DFT results

When K3CuSb2 (potassium copper antimonide) (C2/c) is calculated with r2SCAN, the density is 3.16 g/cm³, the energy above competing phases is 125 meV/atom and the cohesive energy is 2.28 eV/atom. When ordered Ta0.5Nb0.5Te2 (P2_1/m) (without spin polarization) is calculated with r2SCAN+rVV10, the density is 8.16 g/cm³, the cohesive energy is 4.65 eV/atom and the states at Fermi level is 0.471 per eV per atom. We ran r2SCAN+rVV10 on La4Si11As16 (Pmn2_1) (without spin polarization) and found that its density is 4.76 g/cm³, its cohesive energy is 4.34 eV/atom and its states at Fermi level is 0.032 per eV per atom. We ran r2SCAN+rVV10 on NbBi4 (P4/mcc) and found that its density is 10.33 g/cm³, its cohesive energy is 3.40 eV/atom and its states at Fermi level is 0.446 per eV per atom.